Computed values

PBEsol predicts that AgLaCdF$_{6}$ in P$\bar{6}$ has an electron effective mass m* of 0.47 m_e.
r2SCAN predicts that KNa$_{2}$YBr$_{5}$Cl in P1 (remark: doubtful) has an electron effective mass m* of 4.62 m_e.